First-principles data

Formula	Space group	System	Method	Lattice thermal conductivity (a) [W/(m K)]	Lattice thermal conductivity (b) [W/(m K)]	Lattice thermal conductivity (c) [W/(m K)]
SrAl2Te4	P4/nbm	at 300 K	r²SCAN+rVV10	1.5	1.5	3.2